| Crystal | Symmetry | Method | Formation enthalpy [eV atom⁻¹] |
|---|---|---|---|
| trigonal La₇RhTi₇NbSb₈O₄₈ | P3 | r2SCAN meta-GGA | -2.7 |
| CsNiV3O9 | P-6c2 | GGA-PBEsol | -2.2 |
| rhombohedral K₈H₃O | R3̄m | r²SCAN+rVV10 | -0.4 |
| orthorhombic Ba₄Sb₂Te | Pbam | r²SCAN+rVV10 | -1.4 |